First-principles data

pyrochlore yttrium dititanate, structure from r2SCAN relaxation; evGW0; calculated VBM–CBM gap 5.05 eV
Ba2AlGe (space group P2_1/m); r2SCAN; calculated VBM–CBM gap 0.00 eV